Simulation summary

Formula & Theory & Remark & Result \\
\hline
ruthenium aluminide (110) coating on zirconia(100) (polar orthorhombic hafnia structure) & r²SCAN+rVV10 & this method failed a lab check: a work of adhesion's change between two substrates & work of separation 1.74 J/m²; adhesion work (no more than twice the surface energy of the metal) 1.74 J/m²; Young–Dupré contact angle 111 deg \\
P4/nmm CaHI(001) on P63/mmc WSe2(0001) & r²SCAN+rVV10 with HSE06 band edges & - & valence band offset Ev(CaHI) − Ev(WSe2) -1.51 eV; conduction band offset Ec(CaHI) − Ec(WSe2) 0.99 eV \\
Mo3Tl on amorphous Al2O3 & r2SCAN & a learned potential made the glass & work function of the separated electrode 3.966 eV; unrelaxed work of adhesion 0.733 J/m² \\
P63mc InN(10-10) on R-3m NiCl2(0001) & r²SCAN+rVV10 with HSE06 band edges & - & valence band offset Ev(InN) − Ev(NiCl2) 2.26 eV; conduction band offset Ec(InN) − Ec(NiCl2) -1.29 eV \\